Calculations on W4La2SiGe3C2 (space group I4mm, no. 107) with PET-MAD-S 1.6 (machine-learned potential) yield a lowest optical phonon frequency at Γ (imaginary shown as negative) of 90.77 cm-1.
Calculations on CuSr2Ba (space group P4mm, no. 99) with PBEsol yield a lowest optical phonon frequency at Γ (imaginary shown as negative) of 46.99 cm-1, an e-ph resistivity at 300 K (I ∥ ab) of 45.05 μΩ cm, a c-axis ρ_e-ph at 300 K of 51.91 μΩ cm, an electron-phonon coupling parameter of 0.313 and a mean free path l_e of conduction electrons at 300 K of 5.563 nm.